DFT-PBEsol gives Al2BaO6Zr (P4/mmm) (remark: without LO-TO splitting) a highest-frequency Γ mode without LO–TO splitting of 848 cm⁻¹. DFT-r2SCAN gives CsF6RbZr (P-3m1) (remark: doubtful: the result may have an error that comes from the set-up or the analysis) a CBM effective mass of 4.49 m₀. DFT-PBEsol gives NbSi4TiV2 (Pmmm) (+1% biaxial strain in the (010) plane) (remark: doubtful) a strain energy of 2.776 meV/atom. DFT-r2SCAN predicts that LiNaNb2O6 (R3) has a theoretical bandgap of 3.55 eV. TPSS gives TlMnF3 (Pm-3m) (+2.25% uniaxial strain along [001]) a total magnetic moment per atom of 0.00 μB/atom. PET-OMAD-S+D3(BJ) (machine-learned potential) predicts that Ga4Se3Te (P3m1) (-2.25% uniaxial strain along [1-100]) has a strain energy of 3.018 meV/atom and a uniaxial normal stress (compression negative) of -1.845 GPa. PBE+D3(BJ) gives Ga2SeTe (P3m1) a cell volume per atom of 27.2 Å^3/atom. PW91 gives CoCrSeTe (P3m1) a total magnetic moment per atom of 1.23 μB/atom. DFT-PBEsol gives GaIn3P4 (Cm) (on the lattice of In3GaAs4) a lowest Γ-point phonon frequency excluding acoustic modes (imaginary reported as negative) of 60.47 cm⁻¹. rev-vdW-DF2 gives AlB3N2P2 (Pmm2) a cell volume per atom of 13.0 Å^3/atom. DFT-PBEsol predicts that O5Ta2 (Cmmm) (+4.5% uniaxial strain along [100]) has a lattice parameter along the a axis of 4.018 Å, a cell length b of 12.74 Å, a c-axis lattice parameter of 3.859 Å, a ρ of 7.429 g/cm^3, an average nearest-neighbor distance of 1.954 Å and a distance from oxygen to the closest atom in its first coordination shell of 1.905 Å. In experiments on unstrained O5Ta2 (β (orthorhombic)), the density is 8.18 g/cm³ (296 K). SCAN gives LuYO3 (P3m1) a theoretical bandgap of 4.74 eV.